Computed values

Fe5Ru4Si3 (Imm2) by HISS -> net magnetic moment 1.34 μB per atom
InCoTiHf (P4mm, No. 99), ε_[110] = -1%, uniaxial by DFT-r2SCAN -> net magnetic moment 0.36 μB per atom
CaSb₂RuO₆ (R3, No. 146), ε_[0001] = -1.5%, uniaxial by DFT-HSE06 -> net magnetic moment 0.20 μB per atom
Co₃Ag₃Mo₂ (Amm2, No. 38), ε_[010] = -3%, uniaxial by DFT-r2SCAN -> net magnetic moment 0.58 μB per atom
Ta₂TiSe₄ (C2/m, No. 12) by SCAN -> net magnetic moment 0.20 μB per atom
VAg₃F₇ (Cm, No. 8), constrained to the Ag₃MnF₇ lattice by MS-PBEl -> net magnetic moment 0.09 μB per atom
LuVF6 (Fm-3m) by DFT-PBEsol -> net magnetic moment 0.25 μB per atom
GaCrF₆ (P-3, No. 147) by vdW-DF2 -> net magnetic moment 0.38 μB per atom